First-principles data

self-diffusion along the symmetrical Σ9 (114)[1-10] tilt boundary in face-centered cubic iridium / DFT (r2SCAN) (remark: this method missed its lab check) / vacancy formation energy Ev^f (Ir) 1.19 eV / formation energy E_f of the Ir self-interstitial defect 2.31 eV